* sodium disilicate (No. 33): r²SCAN net spin moment 0.00 μ_B/atom
* SnAlF5 (No. 75): HSE06 calculated smallest direct band-gap energy E_g,dir 5.55 eV, calculated band-gap energy (incl. SOC) 5.29 eV